PBEsol run on gold at the Σ17 (530)[001] symmetric tilt boundary of bcc Mo, one solute per 0.87 nm² of boundary area (remark: the same calculation in r2SCAN missed its lab check) finished: ΔE_seg for the most stable segregation site, bulk Mo substitutional reference (negative = attractive) = -1.04 eV
r²SCAN+rVV10 run on V_O near the interface of amorphous Al2O3 deposited on monolayer MoS2, 6.2 Å into the amorphous Al2O3 from interface 1, total charge +1, reaction: H in the O vacancy → the vacancy + H on a nearby anion (remark: one path at one site in one model; not checked against measurements) finished: barrier for the forward reaction = 3.05 eV, ETS − EFS = 0.77 eV, energy of the final state relative to the initial state = 2.28 eV
rev-vdW-DF2 run on ZrSi2(021) slab with one C atom substituted at the Zr site 1.1 Å below its Si-terminated surface, lattice parameters c < a < b, C relaxed off-site (remark: metastable, as a structure with a displaced host atom lies lower) finished: closest carbon–zirconium contact distance = 2.26 Å
harmonic transition-state theory on RPBE//rev-vdW-DF2 run on the reaction CH2CH(CH2)O* + O* → CH2CH(CH)O* + OH* on Ir(100) finished: 200 °C forward rate constant per site at unit coverages, log10(k/s⁻¹) = 3.2, 300 °C forward rate constant per site at unit coverages, log10(k/s⁻¹) = 4.9, 400 °C forward rate constant per site at unit coverages, log10(k/s⁻¹) = 6.1, log10 of the reverse rate coefficient in s⁻¹ per surface site at 300 °C, for unit coverages of the reacting species = 4.4
r²SCAN on r²SCAN+rVV10 geometries run on W(Hf) substitutional point defect at the 180° domain wall with (100) wall plane in FE orthorhombic Pca2_1 HfO2, DW type: tetragonal pattern conserved with no polar-layer offset, charge: +2, defect position in nonpolar parent cell: (0, 0, 0), DW area per defect: 51 Å², DW motion: O stays in its cation tetrahedron (remark: not checked against measurements; the fixed cell favours places midway through a step; depends on the cell's width; uncorrected for its images' field, which can attract the wall) finished: Eb (wall step through the defect, easier direction) = 0.546 eV, Eb (wall step through the defect, harder direction) = 0.552 eV, overall activation energy for the domain wall to cross the defect, easier direction = 0.546 eV, ΔE_barrier for the DW to pass the defect, overall, harder direction = 0.552 eV
r²SCAN run on H-terminated Si0.5Ge0.5(100)-(2×1) (one H per dimer atom) after addition of 3.3 HF per nm², recoil ejection of H from the surface, H coordinated to 1 Ge of the surface, topmost atom 1.79 Å higher, H kicked straight out along the normal, lateral cell area 1.22 nm², 0 K (remark: not checked against measurements) finished: vertical dissociation energy for removing a neutral hydrogen atom at fixed geometry = 3.19 eV
r²SCAN on HSE06 geometries run on diamond (carbon), substitutional B dopant paired with a substitutional N dopant, charge -1, spin 1/2, about Cs symmetry, nucleus: C with 4 C at 1.48 to 1.55 Å, 1.48 Å from the atom with the most spin finished: Voronoi spin population of the atom = -0.005 electrons
RPBE run on Hf solute at the Σ7(21-30)[0001] STGB in hcp Ru, one solute per 0.61 nm² of boundary area (remark: only its sign in r2SCAN was checked against measurements; the host has moments that may be an artifact) finished: Rice-Wang change in cleavage work per impurity atom (negative when embrittling), impurity left in place on cleavage = 0.61 eV